Calculations on TiAg2 (P4/nmm) with DFT-HSE06 yield an elastic constant C44 of 46.63 GPa, a Poisson's ratio (Hill) of 0.317, a v_L (polycrystal) of 4.283 km s⁻¹, an isotropic aggregate V_S of 2.218 km s⁻¹ and a Debye temperature derived from elastic moduli of 284.9 K.
Calculations on BaNiZn (P-6m2, No. 187) with PET-OMat-S (machine-learned potential) yield an elastic constant C44 of 18.03 GPa, a Poisson's ratio (Hill) of 0.333, a v_L (polycrystal) of 3.324 km s⁻¹, an isotropic aggregate V_S of 1.665 km s⁻¹ and a Debye temperature derived from elastic moduli of 189.9 K.
Calculations on Bi2PbSnO6 (R-3, No. 148) with PET-MAD-S 1.6 (machine-learned potential) yield an elastic constant C44 of 33.12 GPa, a Poisson's ratio (Hill) of 0.287, a v_L (polycrystal) of 3.662 km s⁻¹, an isotropic aggregate V_S of 2.001 km s⁻¹ and a Debye temperature derived from elastic moduli of 261.9 K.
Calculations on In2AlNAs2 (P3m1, No. 156) with PET-OMAD-S (machine-learned potential) yield an elastic constant C44 of 26.53 GPa, a Poisson's ratio (Hill) of 0.318, a hardness (Vickers, empirical estimate) of 4.513 GPa, a v_L (polycrystal) of 4.594 km s⁻¹, an isotropic aggregate V_S of 2.371 km s⁻¹ and a Debye temperature derived from elastic moduli of 282.6 K.
With MACE-MPA-0 (machine-learned potential), we obtain for CaIr2O6 (P-31m, No. 162) an elastic constant C44 of 27.27 GPa, a Poisson's ratio (Hill) of 0.344, a v_L (polycrystal) of 4.307 km s⁻¹, an isotropic aggregate V_S of 2.100 km s⁻¹ and a Debye temperature derived from elastic moduli of 294.5 K.
Calculations on RbHgScF6 (P312, No. 149) with SevenNet-0 (machine-learned potential) yield an elastic constant C44 of 9.19 GPa, a Poisson's ratio (Hill) of 0.331, a v_L (polycrystal) of 2.969 km s⁻¹, an isotropic aggregate V_S of 1.492 km s⁻¹ and a Debye temperature derived from elastic moduli of 182.8 K.
With MACE-MPA-0 (machine-learned potential), we obtain for MoRu2Ni (P4/mmm) an elastic constant C44 of 152.4 GPa, a Poisson's ratio (Hill) of 0.307, a v_L (polycrystal) of 6.465 km s⁻¹, an isotropic aggregate V_S of 3.414 km s⁻¹ and a Debye temperature derived from elastic moduli of 477.3 K.
Calculations on Zr3Co2In3 (P-62m, No. 189) with MACE-MPA-0 (machine-learned potential) yield an elastic constant C44 of 60.12 GPa, a Poisson's ratio (Hill) of 0.301, a v_L (polycrystal) of 4.713 km s⁻¹, an isotropic aggregate V_S of 2.516 km s⁻¹ and a Debye temperature derived from elastic moduli of 313.3 K.